crystal	space group	theory	result
HfZrSi	P63/mmc	DFT-PBEsol	softest optical mode frequency at q = 0 (negative if unstable) 87.53 cm-1; phonon-limited basal-plane resistivity at 300 K 51.63 micro-ohm cm; phonon-limited electrical resistivity ρ_c at 300 K 16.46 micro-ohm cm; λ 0.216; electron mean free path λ (300 K) 9.444 nm
Zr3CuAl3Si2	#189	PET-MAD-S 1.6 (machine-learned potential)	softest optical mode frequency at q = 0 (negative if unstable) 124.4 cm-1
InGaAlAs3	#20	PET-OMAD-S+D3(BJ) (machine-learned potential)	softest optical mode frequency at q = 0 (negative if unstable) 45.89 cm-1; isotropic average of the lattice thermal conductivity tensor at 300 K 11.45 W m⁻¹ K⁻¹; κ_l,avg (300 K, no isotope scattering) 11.48 W m⁻¹ K⁻¹
AgBi3S6	#2	MACE-MPA-0 (machine-learned potential)	softest optical mode frequency at q = 0 (negative if unstable) 28.34 cm-1